Computed values

Task: estimate the DFT-r2SCAN result for Ti2InN (P63/mmc).
Answer: near-Fermi-level density of states (DOS, window half-width ≈ 0.2 eV) 0.533 states/eV per atom

Task: estimate the DFT (LDA) result for 1T-TaS2 (P-3m1).
Answer: near-Fermi-level density of states (DOS, window half-width ≈ 0.2 eV) 0.471 states/eV per atom and avg. Fermi velocity vF 5.550 10⁵ m/s